{"formula": "NH3 on α-cristobalite SiO2(101) with 4.9 Si-H/nm²", "case": "associative (non-dissociative) adsorption at 0.61 nm⁻²", "xc": "HSE06-D3//r2SCAN+rVV10", "remark": "not checked against measurements", "adsorption energy (negative if bound) [eV]": -0.22}